According to rev-vdW-DF2, the band of the bend of CH bonded to two C (mixed with the C-C stretch of CH bonded to two C; antisymmetric deformation of CH3 bonded to C; the highest in wavenumber of 7 such; one mode per cell) at the reacting site after the step O-H* + Hf(MeCp)2Me(OMe) → O-Hf(MeCp)2(OMe)* + CH4 on hydroxylated α-Al2O3(0001) (15.3 bridging OH/nm²) (A_cell = 1.4 nm²) (remark: such values missed their lab check in r2SCAN+rVV10; the product may have lower forms) has a ν̃_harm of 1384 cm-1.
At the transition-state theory with Eckart tunneling on PBE0-D3(BJ)//ωB97X-D3(BJ) level, the gas-phase abstraction SiH3N(CH3)2 + CF3 → SiH3N(CH2)(CH3) + CHF3 shows a log10 rate constant (cm3 molecule-1 s-1, 100 °C, high-P limit) of -14.5, a log10 rate constant (cm3 molecule-1 s-1, 200 °C, high-P limit) of -14.3, a log10 rate constant (cm3 molecule-1 s-1, 300 °C, high-P limit) of -14.2 and a log10 rate constant (cm3 molecule-1 s-1, 400 °C, high-P limit) of -14.1.
According to DFT-r2SCAN, the point defect Au_{Hf} in ZrHfO4 in Pc (net spin moment: 1 μB for charge -4, 0 μB for charge -5, metastable defect configuration for charge -4) (remark: one charge is never the lowest (negative U); it has rearranged away from the named sites; an unsure charge correction; such energies were too low in their lab check) has an E_em^vert (e⁻ capture, initial q = -4) of 0.59 eV and a vertical photoionization energy for electron emission from charge state -5 of 2.65 eV.
According to r²SCAN molecular dynamics, one impact of a neutral 50 eV Ar atom on amorphous SiO2 with 1.4 free OH groups per nm² (incident at 55° from the normal, on a line that passes 1.36 Å from O 3.6 Å below the top and 1.60 Å from O 4.2 Å below the top, slab at 0 K, depths below the host's highest atom, negative above it) (remark: one trajectory, not a mean; a learned potential made the glass) has a projectile depth after 26 fs of -0.48 Å, a projectile depth after 30.2 fs of -0.13 Å, a projectile depth after 55.5 fs of 1.90 Å, a projectile depth after 74.7 fs of 2.76 Å, a projectile depth after 85.9 fs of 2.87 Å and a projectile depth after 301.3 fs of 2.70 Å.
According to dielectric-dependent range-separated hybrid r²SCAN, a single chlorine atom adsorbed on a suspended SnO monolayer has a thermodynamically stable charge state with the Fermi level at mid-gap of -1 e, an upper end of the range of stable charges of 1 e and a lowest stable charge state of -1 e.
According to harmonic transition-state theory on optB88-vdW//rev-vdW-DF2, the reaction Sc(CH3C(O)CHC(CH2)O)(acac)2* → Sc(acac)2* + CH3C(O)CHC(CH2)O* on Sc/Si-terminated ScSi(010) (axes c < a < b) (acac: acetylacetonate) (remark: the same calculation in rev-vdW-DF2 missed its lab check on barriers; the saddle has no imaginary mode on a rigid slab) has a log10 k_fwd (s⁻¹) at 200 °C of 4.1, a log10 k_fwd (s⁻¹) at 300 °C of 5.6, a log10 k_fwd (s⁻¹) at 400 °C of 6.7 and a log10(k_rev/s⁻¹) at 300 °C, per site at unit coverages of -1.9.
According to DFT-HSE06, Mg-substituted m-phase Hf0.25Zr0.75O2 (P21/c) with a Mg cation fraction of 3.12% and a compensating O-vacancy fraction of 1.56% (relaxed lattice parameters and positions (zero stress), one Zr24Hf7MgO63 SQS, no configurational averaging) (remark: not checked against measurements) has a short lattice constant of the pseudocubic cell of 5.147 Å, an intermediate edge length of the pseudocubic cell of 5.186 Å and a longest pseudocubic lattice parameter of 5.312 Å.
At the transition-state theory on r²SCAN+rVV10 with PBEsol's prefactor level, a single Rh atom adsorbed at an A-type, square-microfaceted step of Hf(0001) (remark: this method missed its lab check on barriers; the slab's magnetism may be an artefact) shows a step-edge diffusion hop rate per path along the lower side of the step at 25 °C of 0.063 s⁻¹, a step-edge diffusion hop rate per path along the lower side of the step at 100 °C of 36 s⁻¹, a step-edge diffusion hop rate per path along the lower side of the step at 250 °C of 50000 s⁻¹ and a step-edge diffusion hop rate per path along the lower side of the step at 400 °C of 2.8e+06 s⁻¹.
At the PBEsol on r²SCAN geometries level, Mo on Al's site in V2AlC in P63/mmc (remark: not checked against measurements) shows a solution energy of Mo relative to bulk Mo and bulk Al of 1.17 eV.
At the DFT-HSE06 level, H interstitial near the amorphous ZrO2/amorphous Al2O3 interface (0.3 Å deep in the amorphous Al2O3 measured from interface #2, number of bonds: 1 to O for charge +1 e, 2 to Zr for charge -1 e) (remark: one site in one model; this method missed its lab check) shows a (+1/-1) charge transition level above the a-ZrO2 VBM of 3.56 eV, a trap level (+1/-1) below E_C of a-ZrO2 of 1.50 eV, a (+1/-1) charge transition level above the a-Al2O3 VBM of 3.18 eV and a trap level (+1/-1) below E_C of a-Al2O3 of 2.26 eV.
At the DFT-HSE06 level, the Zr_{Al}-Ti_{Al} associate in 2H-AlN (charge 0, spin 1, about Cs symmetry, nucleus: Ti with 4 N at 1.99 to 2.10 Å, part of the defect and with the most spin) (remark: not checked against measurements; the ground state is unsure) shows an e²qQ/h of ⁴⁷Ti of 20.7 MHz and an asymmetry parameter η of 0.54.
According to PBEsol on HSE06 geometries, the point defect Ti_{Mg} in periclase (MgO) (charge +1, spin 1/2, about D4h symmetry, nucleus: Mg with 6 O at 2.08 to 2.13 Å, 3.0 Å from the atom with the most spin, mean of 4 alike) (remark: the isotropic part lacks core polarization) has an isotropic part of the ²⁵Mg hyperfine tensor of -1.10 MHz and a ²⁵Mg axial hyperfine parameter b (A∥ = a + 2b) of -0.18 MHz.
According to LAK ΔSCF on r²SCAN geometries, an O atom (bonded to 3 Hf at 2.02 to 2.17 Å; 3.8 Å into the amorphous HfO2 from the electrode's outer plane) in a stack of amorphous HfO2 layer between (111)-oriented TiN electrodes with an additional 5.2 oxygen atoms per square nanometre (remark: atoms' shifts narrowly missed their lab check; one small model of the interface; the stack has a lower, rebuilt form; the oxide's binding energies are probably too high) has a Fermi-level-referenced O 1s binding energy (calibrated with one measured line) of 531.62 eV.
According to rev-vdW-DF2, the reaction HCOOH* → COOH* + H* on Rh(111) precovered with 9.9 F per nm² (1.01 nm² cell) (remark: this method missed its lab check on clean surfaces' barriers; the barrier may be too high, as the path starts above the reactants' lowest state) has an E_a from the adsorbed reactant of 1.08 eV and an E_a,rev (from separately adsorbed products) of 0.82 eV.
According to HSE06-D3(BJ)//r²SCAN+rVV10, the reaction O-H* + O-Zr(NMe2)3* → (O)2Zr(NMe2)2* + HNMe2 (later ligand exchange; following O-H* + Zr(NMe2)4 → O-Zr(NMe2)3* + HNMe2; the grafted Zr is bonded to one O and two OH of the surface) on hydroxylated hexagonal La2O3(0001) (10.0 OH nm⁻²) (lateral cell area of 1.20 nm²) (remark: r2SCAN+rVV10 missed its lab check on barriers) has an activation barrier of 0.24 eV, an E_a,rev (from adsorbed products) of 0.69 eV and an energetic span δE, max(E_j − E_i) with state j after state i, desorption included of 0.66 eV.
According to r²SCAN+rVV10, one Mn atom on free-standing graphene with a single C vacancy, at 2% biaxial tension (remark: this method missed its lab check) has a lowest-energy-site energy with respect to an adatom on the pristine monolayer of -5.80 eV and a saddle-point energy for permeation through the sheet, relative to an adatom on the pristine sheet of -3.68 eV.
At the r²SCAN on HSE06 geometries level, the Sr_{Hf}-F_{O} associate in HfO2 in Pca2_1 (charge 0, spin 1/2, on the O site with 3 Hf at a mean 2.10 Å, about C1 symmetry, nucleus: Hf with 7 O at 2.03 to 2.27 Å, 3.99 Å from the atom with the most spin) (remark: this charge is never the stable one; the electron may be partly the host's own; the isotropic part lacks core polarization) shows a ¹⁷⁷Hf Fermi contact hyperfine interaction of 15.9 MHz and a dipolar ¹⁷⁷Hf hyperfine coupling constant T (A∥ = a_iso + 2T) of 5.02 MHz.
According to G₀W₀@r²SCAN + r²SCAN relaxation energies, Si on O's site in Cu2O in Pn-3m (remark: spin-orbit coupling matters here, and is left out; a charge may not be stable; not converged with the cell's size; not checked against measurements) has a transition level ε(0/-1) measured from the VBM of 1.23 eV.
At the DFT-PBEsol level, cation–anion codoped Pca2₁ ZrO2 (Y on 6.25% of cation sites, H on 3.12% of anion sites) (zero external stress, one Zr30Y2O62H2 SQS supercell, one domain, index 1 for the long axis and 3 for the polar axis, pointing along P relative to fluorite) (remark: not checked against measurements) shows an elastic constant C11 of 350 GPa, an elastic constant C22 of 365 GPa, an elastic constant C33 of 356 GPa, an elastic constant C23 of 124 GPa, an elastic constant C13 of 110 GPa and an elastic constant C12 of 142 GPa.
According to PBEsol on HSE06 geometries, the Si_{In}-O_{P} associate in cubic InP in F-43m (Q = +1, S = 1/2, point group ~Cs) (remark: this charge is never the stable one) has a sum of In atomic spin populations of 0.53 electrons, a sum of O atomic spin populations of 0.08 electrons, a sum of P atomic spin populations of 0.38 electrons and a sum of Si atomic spin populations of 0.01 electrons.
According to RPBE//rev-vdW-DF2, the reaction TiCp2* + H* → Ti(Cp)* + CpH* on Si/Ti-terminated Ti5Si3(0001) (remark: this method puts whole depositions too far uphill; the program warned about an electronic state) has a reaction energy relative to isolated adsorbed species, without coadsorbate interactions of 0.51 eV.
At the transition-state theory on r²SCAN+rVV10 level, the etch step *PdBr + *Br → PdBr2(g) (the Pd is an adatom, and takes Br from the terrace) on Pd(111) whose terrace holds 1.0 Br atoms per nm² (A = 1.05 nm² per surface cell) (remark: not checked against measurements; a higher saddle may lie on the way; another form of the site takes a further ligand with no barrier; r2SCAN+rVV10's magnetism here may be an artefact; the products lie above the transition state; the saddle may be that of another motion) shows a log10 of the rate coefficient for barrier crossing in s⁻¹ at 25 °C of 11.7, a log10 of the rate coefficient for barrier crossing in s⁻¹ at 250 °C of 12.0 and a log10 of the rate coefficient for barrier crossing in s⁻¹ at 600 °C of 12.1.
At the HSE06 on r²SCAN geometries level, an O atom (neighbours Ga at 1.82 Å (which has 4 O), Ga at 1.90 Å (3 O), Zn at 1.96 Å (4 O); 3.5 Å from the defect) at an O vacancy (charge 0; the missing O was bonded to 3 Ga; nearest metals Ga at 1.5 Å, Ga at 1.9 Å, Ga at 2.1 Å, Zn at 3.2 Å and Zn at 3.6 Å) in amorphous GaZnO_x (Ga/Zn = 1/1) (remark: such values missed their lab check; a learned potential made the glass; includes a lasting rearrangement of the glass) shows a ¹⁷O quadrupolar coupling constant C_Q of 5.17 MHz and an electric field gradient asymmetry parameter of 0.63.
At the HSE06 on r²SCAN geometries level, a Zn atom (bonded to 4 O; 2.79 Å from the defect) at interstitial H (charge -1; as H on metal; nearest metals In at 1.8 Å, Zn at 1.8 Å, Zn at 2.8 Å, Zn at 2.9 Å and Zn at 3.0 Å) in amorphous InZnO_x (In/Zn = 1/5) (remark: such values missed their lab check; a learned potential made the glass; usually not the lowest form at this charge) shows a ⁶⁷Zn C_Q of 22.1 MHz.
According to r²SCAN+rVV10 on rescaled r²SCAN geometries, vacancy-trapped carbon in Zr in P6_3/mmc (vacancies in thermal equilibrium, CH4 and H2 partial pressures of 1 bar each, neglecting compound formation) (remark: not checked against measurements; a site further from the vacancy may bind it more; beyond the dilute limit, so only a formal value) has a base-10 logarithm of the solid solubility of carbon at 800 °C in atoms per matrix atom of 0.2.
At the PBE0-D3(BJ)/SMD//B3LYP-D4 with 12 explicit outer waters level, the formation of [Mn(C2H3O2)(H2O)5]²⁺ from [Mn(H2O)6]³⁺ and C2H3O2⁻ in aqueous solution with release of H2O (ligand, in any protonation state: acetate) (remark: the same calculation in ωB97M-V/SMD missed its lab check; the method's mean absolute error on like measurements is 3.3 log units) shows a log K for binding at 25 °C of 6.9.
According to HSE06 on r²SCAN geometries, a Zn atom (bonded to 4 O; 3.95 Å from the defect) at an O vacancy holding one H (charge -1; as H on metal; the missing O was bonded to 1 In, 1 Ga and 1 Zn; nearest metals Ga at 1.5 Å, Zn at 1.9 Å, In at 2.0 Å, Zn at 3.4 Å and Zn at 3.7 Å) in a-In–Ga–Zn–O with cation ratio In:Ga:Zn = 2:1:2 (remark: such values missed their lab check; a learned potential made the glass; it may ionize in a larger cell; metals trap two of the electrons, and in HSE06 such forms are almost never as stable as charge +1) has a ⁶⁷Zn C_Q of -26.1 MHz.
At the PBEsol ΔSCF on r²SCAN+rVV10 geometries level, a C atom (bonded to H and 2 C, and to Ru of the surface; one of 4 alike) of intact adsorbed CpH on clean (0001) surface of ruthenium (surface coverage 0.99 nm⁻²) (remark: its lab check passed, but had no case like this) shows a C 1s BE (vs. E_F, one-point calibration to experiment) of 284.12 eV.
According to DFT-r2SCAN, wurtzite AlN co-doped with Zn (16.7% of cation sites) and Zr (16.7% of cation sites) (biaxially strained (0%) (0001) film, single Al32Zn8Zr8N48 SQS, coherent polarization reversal through the layered hexagonal phase) (remark: not checked against measurements) has a ferroelectric switching barrier of 317.7 meV per formula unit, an energy difference between the reversed and initial states at fixed dopant positions of -7.8 meV per formula unit and a half of the polarisation reversal 2P_s along the c-axis of 119.0 μC/cm2.
At the PBEsol on HSE06 geometries level, the Si_{C}-B_{C} associate in diamond (C) (charge 0, spin 1/2, about C3v symmetry, nucleus: C with 4 C at 1.53 to 1.55 Å, 2.31 Å from the atom with the most spin, mean of 3 alike) shows an isotropic ¹³C hyperfine coupling constant of 19.5 MHz, a dipolar ¹³C hyperfine coupling constant T (A∥ = a_iso + 2T) of 5.54 MHz and a spin density integrated over the atom's Voronoi cell of 0.041 electrons.
According to PBEsol on HSE06 geometries, the point defect Ni_{Sn} in rutile SnO2 (charge -1, spin 3/2, about D2h symmetry, nucleus: Sn with 6 O at 2.06 to 2.07 Å, 5.74 Å from the atom with the most spin, mean of 8 alike) (remark: the ground state is unsure) has a spin density integrated over the atom's Voronoi cell of 0.000 electrons.
According to optB86b-vdW on r²SCAN geometries, the point defect Mn_{Ta} in TaB2 in P6/mmm (remark: not checked against measurements) has a solution energy of Mn relative to bulk Mn and bulk Ta of 1.01 eV.